First-principles data

ωB97M-V/SMD//B3LYP-D4 gives the third transition state in the aqueous cleavage of the Ga-O bond of GaF2(H2O)-OGa(OH)2(H2O) (a cluster model of Ga2O3) by HF with H3O⁺ (3 further explicit waters, etchant at 1 mol/L, its parts already together, a path on which the metal first binds the new group; at this point: Ga-O breaks and H transfer) a Ga-O Wiberg bond order (bond to the leaving group) of 0.16, an intrinsic atomic orbital charge on the central Ga of 1.40 e and an intrinsic atomic orbital charge on the leaving O of -0.63 e.